HSE06 hybrid DFT run on Na4InBr5, (100) film, about 14 Å thick ({310} on the underlying cubic axes), with Ag for the outermost Na finished: calculated band gap = 2.01 eV